We ran harmonic transition-state theory on rev-vdW-DF2 on the reaction N2H4* → 2 NH2* on Ru(10-15) precovered with 1.2 dmpd per nm² (1.69 nm² cell, dmpd: 2,4-dimethylpentadienyl) (remark: this method missed its lab check on clean surfaces' barriers; any barrier to entering the layer is left out) and found that its log10 of the reactive uptake coefficient at 300 °C, excluding site blocking by the layer is 0.0.